Calculated properties

PBE+U predicts that KPbVO4 (space group Pnma, orthorhombic) has a volume of 17.3 Å³/atom. PBEsol gives wurtzite cadmium selenide a cell parameter a of 4.307 Å, a lattice parameter c of 7.030 Å, a ρ of 5.628 g/cc and a mean nearest-neighbour (NN) spacing of 2.636 Å. Experiment gives CdSe (P63mc) a = 4.3, c = 7.002 Å (wurtzite) and a density of 5.66 g/cm³ (cadmoselite, wurtzite type, X-ray density). rev-vdW-DF2 gives BaSnO2 (space group P4mm, tetragonal) a second-order elastic constant C13 of 49.26 GPa, a second-order elastic constant C33 of 52.57 GPa, a second-order elastic constant C44 of 36.36 GPa and a Hill-averaged Poisson ratio of 0.305. MACE-MPA-0 (machine-learned potential) gives scandium niobate (space group P2_1/c, monoclinic) a volume of 11.3 Å³/atom.